{"formula": "m-HfO2(-111) surface with mixed hydroxylation, 2.3 bridging and 2.3 terminal OH per nm²", "case": "reaction O-Co(C5H5)* + H2O → O-Co(OH)* + CpH (co-reactant's ligand exchange; following O-H* + CoCp2 → O-Co(C5H5)* + CpH; the grafted Co is bonded to two O of the surface), 1.31 nm² slab cell", "xc": "RPBE//r2SCAN+rVV10", "remark": "not checked against measurements", "adsorption energy before reaction, E(adsorbed) − E(separated) [eV]": -0.67, "reaction energy with both reactants and products at infinite separation [eV]": 0.31, "reaction energy ΔE, separated reactants → adsorbed products (before desorption) [eV]": -0.24, "energy required to desorb the gaseous product [eV]": 0.55}